initially bare monoclinic WO3(001), after adsorbing 3.7 HBr per nm², 1.08 nm² cell | HSE06//r2SCAN+rVV10 | change in the vacuum level from the unmodified surface, with potentials aligned deep in the slab: 0.51 eV